DFT results

An O atom (neighbours Ga at 1.80 Å (which has 4 O), Zn at 1.91 Å (2 O), In at 2.12 Å (5 O); 3.22 Å from the defect) at an O vacancy (charge 0; the missing O was bonded to 2 In, 1 Ga and 1 Zn; nearest metals Ga at 1.6 Å, Zn at 1.7 Å, In at 2.5 Å, In at 3.2 Å and Ga at 3.8 Å) in low-density amorphous InGaZnO4 (5.24 g/cm³) was studied in r2SCAN (remark: not checked against measurements; a learned potential made the glass; with the core hole its sign may differ), where its initial-state O 1s binding-energy shift (relative to its element's mean in the defect-free film) equals -0.62 eV and its initial-state O 1s binding-energy shift (relative to the same atom without the defect) equals -0.44 eV.